{"compound": "SrAl2O4", "space_group": "P21", "method": "an optimally tuned hybrid (PBE-based)", "optimally tuned short-range exact-exchange fraction [%]": 35.5, "second central moment of the Wannier function used in the tuning procedure [Å²]": 0.96}
{"compound": "Ge3Si13", "space_group": "P1", "method": "an optimally tuned hybrid (PBE-based)", "optimally tuned short-range exact-exchange fraction [%]": 21.7, "second central moment of the Wannier function used in the tuning procedure [Å²]": 1.92}
{"compound": "CsCd4As3", "space_group": "#123", "method": "an optimally tuned hybrid (PBE-based)", "optimally tuned short-range exact-exchange fraction [%]": 21.6, "second central moment of the Wannier function used in the tuning procedure [Å²]": 4.28}
{"compound": "Ba2SrTeO6", "space_group": "R-3", "method": "an optimally tuned hybrid (PBE-based)", "optimally tuned short-range exact-exchange fraction [%]": 25.4, "second central moment of the Wannier function used in the tuning procedure [Å²]": 1.77}
{"compound": "calcium-ferrite-type CaGa2O4", "method": "an optimally tuned hybrid (PBE-based)", "optimally tuned short-range exact-exchange fraction [%]": 25.9, "second central moment of the Wannier function used in the tuning procedure [Å²]": 1.09}
{"compound": "SrCuScS3", "space_group": "#63", "method": "an optimally tuned hybrid (PBE-based)", "optimally tuned short-range exact-exchange fraction [%]": 30.0, "second central moment of the Wannier function used in the tuning procedure [Å²]": 2.26}
{"compound": "Sr14Sn3As12", "space_group": "#146", "method": "an optimally tuned hybrid (PBE-based)", "optimally tuned short-range exact-exchange fraction [%]": 28.3, "second central moment of the Wannier function used in the tuning procedure [Å²]": 3.59}
{"compound": "Cu2HfSe3", "space_group": "C2/m", "method": "an optimally tuned hybrid (PBE-based)", "optimally tuned short-range exact-exchange fraction [%]": 31.0, "second central moment of the Wannier function used in the tuning procedure [Å²]": 2.51}
{"compound": "Ba2Ag2Se3", "space_group": "#12", "method": "an optimally tuned hybrid (PBE-based)", "optimally tuned short-range exact-exchange fraction [%]": 35.4, "second central moment of the Wannier function used in the tuning procedure [Å²]": 2.90}
{"compound": "chalcopyrite ZnSiAs2", "space_group": "I-42d", "method": "an optimally tuned hybrid (PBE-based)", "optimally tuned short-range exact-exchange fraction [%]": 26.4, "second central moment of the Wannier function used in the tuning procedure [Å²]": 3.19}
{"compound": "SbSe2", "space_group": "#12", "method": "an optimally tuned hybrid (PBE-based)", "optimally tuned short-range exact-exchange fraction [%]": 23.1, "second central moment of the Wannier function used in the tuning procedure [Å²]": 3.78}
{"compound": "pyroxene-type BiGaO3", "method": "an optimally tuned hybrid (PBE-based)", "optimally tuned short-range exact-exchange fraction [%]": 22.8, "second central moment of the Wannier function used in the tuning procedure [Å²]": 1.05}
{"compound": "BaCuSeF", "space_group": "#129", "method": "an optimally tuned hybrid (PBE-based)", "optimally tuned short-range exact-exchange fraction [%]": 25.9, "second central moment of the Wannier function used in the tuning procedure [Å²]": 2.41}
{"compound": "digallium tritelluride", "space_group": "#9", "method": "an optimally tuned hybrid (PBE-based)", "optimally tuned short-range exact-exchange fraction [%]": 31.0, "second central moment of the Wannier function used in the tuning procedure [Å²]": 3.35}
{"compound": "HgCd2O3", "space_group": "R-3m", "method": "an optimally tuned hybrid (PBE-based)", "optimally tuned short-range exact-exchange fraction [%]": 18.8, "second central moment of the Wannier function used in the tuning procedure [Å²]": 1.17}
{"compound": "scheelite-type strontium molybdate", "space_group": "#88", "method": "an optimally tuned hybrid (PBE-based)", "optimally tuned short-range exact-exchange fraction [%]": 22.9, "second central moment of the Wannier function used in the tuning procedure [Å²]": 1.11}